Simulation summary

## (Zn, Ti)-codoped w-GaN with Zn on 8.33% and Ti on 8.33% of cation sites, (0001) layer biaxially strained by +2%, one Ga₄₀Zn₄Ti₄N₄₈ quasirandom cell, no configurational averaging
r²SCAN+rVV10 results
remark: not checked against measurements
thickness-mode electromechanical coupling coefficient kt²: 4.2 %